{"formula": "rhombohedral YZrPSe", "sg": "No. 160", "case": "(11-20) slab, thickness t = 3.8 Å", "xc": "r²SCAN", "density of electronic states g(E) within roughly 0.2 eV on either side of the Fermi level [states/eV per atom]": 0.952}
{"formula": "orthorhombic Ag4Cu", "sg": "No. 63", "xc": "LDA", "density of electronic states g(E) within roughly 0.2 eV on either side of the Fermi level [states/eV per atom]": 0.259}
{"formula": "NbSnSe4", "sg": "C2/m", "xc": "r2SCAN+D3(BJ)", "density of electronic states g(E) within roughly 0.2 eV on either side of the Fermi level [states/eV per atom]": 0.411}
{"formula": "tetragonal HfZrTi2As2", "sg": "No. 107", "case": "(100) slab, thickness t = 5.6 Å", "xc": "r²SCAN", "density of electronic states g(E) within roughly 0.2 eV on either side of the Fermi level [states/eV per atom]": 1.257}